Calculated properties

1. WPd₄ (0 0 1) (I4/m, No. 87), 5.7 Å thick: HSE06 computed band gap 0.00 eV
2. Sr₂Cu (0 1 0) (Pnma, No. 62), 4.3 Å thick: r2SCAN+SOC E_vac − E_F 2.50 eV
3. AgAl₆ (1 0 1) (I4/mmm, No. 139), 8.6 Å thick: r2SCAN computed band gap 0.00 eV
4. ScPd₁₄Au (P4/mmm, No. 123), neutral Va(Pd) defect (site 2 of 5), 32-atom supercell, referenced to the pure elements: BEEF-vdW (remark: doubtful: it includes the strain energy of another functional's geometry) defect formation enthalpy ΔH_f 0.69 eV
5. ScTi4In5 (P4/mmm), (110) surface, 8.5 Å film: HSE03 (remark: doubtful) spin polarisation near the Fermi level 0.47 %, maximum atom-resolved spin moment 1.183 μB
6. Ge₃SeTe₂ (P3m1, No. 156): BEEF-vdW (remark: doubtful: it includes the strain energy of another functional's geometry) formation energy per atom -0.12 eV atom⁻¹
7. gallium monochloride (GaCl) (C2/m, No. 12), neutral Gaᵢ defect, 32-site supercell: HSE06+D3(BJ) computed width of the largest electronic gap close to E_F 0.445 eV, computed E_LUMO − E_HOMO 0.000 eV
8. NaLuPo₂ (R-3m, No. 166): PBEsol+D3 m_h* (harmonic average over directions) 0.174 m_e